DFT results

hexagonal Zn<sub>3</sub>Pt<sub>2</sub>Sr (P6/mmm, #191) (+3.38% shear strain between [11-20] and [1-100]) was studied in r2SCAN, where its average nearest-neighbour interatomic distance equals 2.692 Å, its shortest center-to-vertex distance in the Zn coordination polyhedron equals 2.590 Å and its longest Zn–neighbour distance in the first coordination sphere equals 2.827 Å.

Within PBEsol, tetragonal CdLiPTe<sub>4</sub> (I-4, #82) (-1.6% uniaxial strain along [110]) is found to have a V/N of 32 Å^3/atom.

Within r2SCAN, tetragonal InCuY<sub>2</sub> (P4/mmm, #123) is found to have a (ρλ)_c of 17.20 10⁻¹⁶ Ω m².

orthorhombic GaAlCo<sub>8</sub>La<sub>2</sub> (Immm, #71) was studied in HSE06, where its formation energy equals -0.3 eV/atom.

Within HSE06, tetragonal RhRuSr<sub>2</sub>Si<sub>2</sub> (P-4m2, #115) (remark: doubtful: it includes the strain energy of another functional's geometry) is found to have a formation energy of -0.8 eV/atom.

Within DSH, MgCd4S2Te3 (R3m) is found to have a computed smallest valence-to-conduction band gap at the same k-point of 1.320 eV.

trigonal Nb<sub>2</sub>Ta<sub>3</sub>HfC<sub>3</sub> (P3m1, #156) was studied in MS2, where its computed E<sub>g</sub> equals 0.0 eV.

VSi5C6 (P3m1) was studied in r2SCAN, where its V/N equals 11 Å^3/atom.

Within r2SCAN, monoclinic Al<sub>3</sub>V<sub>2</sub> (C2/m, #12) (+1% uniaxial strain along [001]) is found to have an a-axis length of 9.190 Å, a b-axis lattice constant of 3.357 Å, a unit-cell parameter c of 6.490 Å, a mass per unit volume of 4.217 g/cm³, an average nearest-neighbour interatomic distance of 2.598 Å and a shortest center-to-vertex distance in the V coordination polyhedron of 2.503 Å.

Within PBEsol+D3(BJ)-ATM+SOC, tetragonal AlInSb<sub>2</sub> (P-4m2, #115) (remark: without LO-TO splitting) is found to have a highest-frequency Γ mode without LO–TO splitting of 325 cm-1.

Within r2SCAN, tetragonal Ti<sub>2</sub>Ni<sub>2</sub>BaO<sub>7</sub> (I4/mmm, #139) (remark: not the ground state; without LO-TO splitting) is found to have a highest-frequency Γ mode without LO–TO splitting of 652 cm-1.

Within HSE03, tetragonal CaCu<sub>2</sub>GeTe<sub>4</sub> (I-42m, #121) is found to have a computed smallest valence-to-conduction band gap at the same k-point of 1.420 eV.

C15 Co<sub>2</sub>Ta (Fd-3m, #227) was studied in SevenNet-0 (machine-learned potential) (remark: without LO-TO splitting), where its highest-frequency Γ mode without LO–TO splitting equals 311 cm-1.

tetragonal CrCu<sub>2</sub>S<sub>4</sub> (I-42m, #121) was studied in r2SCAN (remark: doubtful: it includes the strain energy of another functional's geometry), where its formation energy equals -0.5 eV/atom.

Within r2SCAN, 4H-germanium (P6<sub>3</sub>/mmc, #194) (-0.8% uniaxial strain along [11-20]) (remark: without LO-TO splitting) is found to have a highest-frequency Γ mode without LO–TO splitting of 299 cm-1. As measured, unstrained Ge (diamond type, Fd-3m) has a highest zone-centre phonon of 301 cm⁻¹ (Raman scattering).

Within PBEsol, Cs2CoS2F (P-3m1) (+2.25% uniaxial strain along [0001]) (remark: doubtful) is found to have a relative permittivity ε<sub>r</sub> (electronic contribution, averaged over directions) of 9.210 and a long-wavelength index of refraction (isotropic average) of 3.035.

monoclinic CaSrSe<sub>4</sub> (P2/c, #13) was studied in r2SCAN (remark: without LO-TO splitting), where its highest-frequency Γ mode without LO–TO splitting equals 244 cm-1.

Within PBEsol, cubic InPd<sub>2</sub>Zn (Fm-3m, #225) is found to have a V/N of 15 Å^3/atom.

rhombohedral BiMgO<sub>3</sub> (R3, #146) was studied in MS0, where its computed smallest valence-to-conduction band gap at the same k-point equals 1.536 eV.

Within HSE06, wurtzite cadmium(II) telluride (P6<sub>3</sub>mc, #186) (+0.5% uniaxial strain along [0001]) is found to have a mean transverse normal strain of -0.141 %.

Sc2IrSn (P4/mmm) was studied in HSE06, where its computed E<sub>g</sub> equals 0.0 eV.

Within r2SCAN, triclinic WNbMo<sub>8</sub> (P-1, #2) is found to have a density of states within about 0.2 eV of the Fermi energy of 0.506 states/eV per atom.

Within PBEsol+DMFT, monoclinic Ti<sub>2</sub>Tl<sub>2</sub>O<sub>7</sub> (C2/m, #12) is found to have a largest screened d-shell local moment in the paramagnetic phase of 0.000 μB and a largest instantaneous d-shell moment m<sub>inst</sub> of 1.196 μB.

tetragonal Pt<sub>3</sub>W (P4/mmm, #123) was studied in optB88-vdW, where its density of states within about 0.2 eV of the Fermi energy equals 0.790 states/eV per atom and its mean magnitude of the group velocity on the Fermi surface equals 4.998 10⁵ m/s.

Within r2SCAN, monoclinic GeSnSSe (Cm, #8) (remark: doubtful: it relaxed to a cell whose proportions differ from the given one's by over 8%) is found to have a V/N of 26 Å^3/atom.

Within r2SCAN, tetragonal AgCoTi<sub>4</sub> (P4/mmm, #123) is found to have a magnetization M of 0.1 Bohr magnetons per atom.

trigonal IrRh (P-3m1, #164) was studied in PBEsol, where its density of states within about 0.2 eV of the Fermi energy equals 1.382 states/eV per atom, its mean magnitude of the group velocity on the Fermi surface equals 4.389 10⁵ m/s, its Drude plasma energy ħω_p averaged over directions equals 8.516 eV, its ħω_p,ab equals 7.968 eV, its ω<sub>p</sub> ∥ c equals 9.516 eV and its orientation-averaged ρλ product equals 3.835 10⁻¹⁶ Ω m².

SnIn4Se7 (P-3m1) was studied in rVV10, where its G<sub>H</sub> equals 15.90 GPa, its isotropic Young's modulus in the Voigt–Reuss–Hill (VRH) scheme equals 42.06 GPa, its C11 equals 79.92 GPa, its C12 equals 36.39 GPa, its C13 equals 24.28 GPa and its C33 equals 45.56 GPa.

trigonal AuBa<sub>2</sub> (P-3m1, #164) was studied in r2SCAN, where its V/N equals 51 Å^3/atom.

rhombohedral NaNCO (R-3, #148) (on the lattice of AgNCO) was studied in HSE06, where its computed smallest valence-to-conduction band gap at the same k-point equals 6.408 eV.

cubic double perovskite strontium aluminum tantalate (at 10 GPa) was studied in PET-OMAD-S (machine-learned potential), where its V/N equals 11 Å^3/atom.

zircon lutetium vanadate was studied in HSE06, where its highest Gamma-point phonon wavenumber of the calculated cell equals 945.6 cm-1.